Simulation summary

QSGW run on chalcopyrite beryllium silicon nitride (I4̄2d) finished: computed E_gap = 5.9 eV
HSE06 run on Pb₃GeSn₂ (P3m1) finished: computed E_gap = 0.0 eV
PBEsol run on In₂SiS (I4̄2d) finished: computed E_gap = 0.5 eV
HSE06 run on SrAg₂O₂ (P3̄m1) (remark: doubtful) finished: computed E_gap = 0.6 eV